Simulation summary

MgScB4 (space group Pmma, #51) (periodic 2/2 multilayer) was studied in DFT (r2SCAN), where its volume equals 10 Å³/atom.
Within DFT (r2SCAN), Al4NAs3 (space group Amm2, #38) is found to have a volume of 19 Å³/atom.
NiZnSn2O6 (space group R3, #146) was studied in DFT (r2SCAN), where its volume equals 11 Å³/atom.
Within DFT (PBEsol), CaCu2Al (space group P63/mmc, #194) is found to have a volume of 19 Å³/atom.
CuIn (space group P63/mmc) (-1.5% uniaxial strain along [1-100]) was studied in DFT (PBEsol), where its volume equals 18 Å³/atom.
Within rSCAN, LiTaPtHg (space group F-43m) is found to have a volume of 16 Å³/atom.
Ga3PAs2 (space group I-4m2, #119) was studied in PET-MAD-S 1.6+D3(BJ) (machine-learned potential), where its volume equals 22 Å³/atom.
Hf2Sn2SeS (space group P4mm) was studied in r2SCANh, where its volume equals 21 Å³/atom.